Task: estimate the r²SCAN result for Ag3InAl2Se6 [I-42d].
Answer: electron effective mass 0.14 electron masses

Task: estimate the HSEsol result for SnPtO4 [Cmmm].
Answer: electron effective mass 0.30 electron masses

Task: estimate the r2SCAN+D3(BJ) result for GeIBr2 [C2/m] (2 GPa).
Answer: electron effective mass 0.72 electron masses

Q: What does HSE06+D3 give for C4H4N8 [P21/c] (0.5 GPa)?
A: The electron effective mass is 1.63 electron masses.